PBE run on (001)-oriented wolframite-type magnesium tungstate surface [P2/c], 5.0 Å film finished: average distance from each atom to its closest neighbor = 1.818 Å, distance between the top and bottom atomic planes of the slab = 4.242 Å, shortest interatomic distance = 1.787 Å
PBE run on rutile vanadium dioxide, Bi_V defect, under +2.4% of biaxial strain in the (001) plane, 25% Bi finished: a-axis lattice constant = 4.696 Å, unit-cell edge length c = 3.098 Å, average nearest-neighbor distance at the 6-coordinate dopant site = 2.240 Å, relative change in volume per atom = 10.46 %
PBE+D3(BJ) run on ordered MoS1.5Se0.5 [P-3m1], Se_i[0] defect, 36-atom cell, from the pure elements finished: energy of formation = 2.24 eV
PBE+D4 run on Sb2SeTe2 [R3m], sheet, 3 layers (remark: doubtful) finished: E_vac − E_CBM = 4.89 eV